{"compound": "TbNiPb4", "space_group": "Cmcm", "method": "DFT (PBE)", "heat of formation [eV per atom]": -0.09}
{"compound": "Mo5As4", "space_group": "I4/m", "method": "SCAN", "remark": "doubtful: it includes the strain energy of another functional's geometry", "heat of formation [eV per atom]": -0.31}
{"compound": "Nb2Si4C5", "space_group": "R-3m", "method": "optB88-vdW", "remark": "doubtful: it includes the strain energy of another functional's geometry", "heat of formation [eV per atom]": -0.08}
{"compound": "TaPtTe4", "space_group": "P2/m", "method": "PBE+D3(BJ)", "heat of formation [eV per atom]": -0.21}
{"compound": "RuGe", "space_group": "F-43m", "method": "SCAN", "remark": "doubtful: it includes the strain energy of another functional's geometry", "heat of formation [eV per atom]": 0.39}
{"compound": "Mn6AuGaC2", "space_group": "P4/mmm", "method": "DFT (r2SCAN)", "remark": "doubtful: it includes the strain energy of another functional's geometry", "heat of formation [eV per atom]": -0.18}
{"compound": "MgGeZnO3", "space_group": "P3m1", "method": "DFT (PBE)", "remark": "doubtful: it includes the strain energy of another functional's geometry", "heat of formation [eV per atom]": -1.54}
{"compound": "Au4InBi", "space_group": "R3", "method": "PET-OMAD-S (machine-learned potential)", "heat of formation [eV per atom]": -0.05}
{"compound": "AgCoSn", "space_group": "I4/mmm", "method": "PET-OMat-S (machine-learned potential)", "heat of formation [eV per atom]": 0.20}
{"compound": "Zn5Ge", "space_group": "R32", "method": "DFT (LDA)", "remark": "doubtful: it includes the strain energy of another functional's geometry", "heat of formation [eV per atom]": 0.16}
{"compound": "NbWTe4", "space_group": "P-6m2", "method": "r²SCAN+rVV10", "remark": "doubtful: it includes the strain energy of another functional's geometry", "heat of formation [eV per atom]": -0.28}
{"compound": "ZrSnS3Se", "space_group": "P3m1", "method": "PET-OMat-S+D3(BJ) (machine-learned potential)", "heat of formation [eV per atom]": -1.06}
{"compound": "MoCu3", "space_group": "P-6m2", "method": "DFT (PBE)", "heat of formation [eV per atom]": 0.20}
{"compound": "PbTi2SiO6", "space_group": "P4/mmm", "method": "MACE-MPA-0 (machine-learned potential)", "heat of formation [eV per atom]": -2.13}
{"compound": "ReMoS2Se2", "space_group": "R3m", "method": "PBE+D3(BJ)", "heat of formation [eV per atom]": -0.53}
{"compound": "Hg2Zn2S3Se", "space_group": "P3m1", "method": "DFT (r2SCAN)", "heat of formation [eV per atom]": -0.53}
{"compound": "Li4Rh2HgPb", "space_group": "R3m", "method": "MACE-MPA-0 (machine-learned potential)", "heat of formation [eV per atom]": -0.27}
{"compound": "Ba2MnCrO6", "space_group": "P4/mmm", "method": "DFT (PBEsol)", "remark": "not the ground state", "heat of formation [eV per atom]": -2.32}
{"compound": "CoPtNi6", "space_group": "P4/mmm", "method": "WC", "remark": "doubtful: it includes the strain energy of another functional's geometry", "heat of formation [eV per atom]": -0.02}
{"compound": "NbVN2", "space_group": "P-6m2", "method": "MS2", "heat of formation [eV per atom]": -1.22}
{"compound": "CoNi2Pd", "space_group": "P3m1", "method": "DFT (PBEsol)", "heat of formation [eV per atom]": 0.09}
{"compound": "rock-salt tin selenide", "method": "DFT (LDA)", "heat of formation [eV per atom]": -0.44, "experiment": "SnSe (Pnma): formation enthalpy -94.1 kJ/mol, or -0.488 eV/atom (298 K)"}
{"compound": "Mg2Zn5O7", "space_group": "R3m", "method": "DFT (PBEsol)", "heat of formation [eV per atom]": -1.82}
{"compound": "In2GaAlSe6", "space_group": "R3", "method": "MACE-MPA-0 (machine-learned potential)", "heat of formation [eV per atom]": -0.51}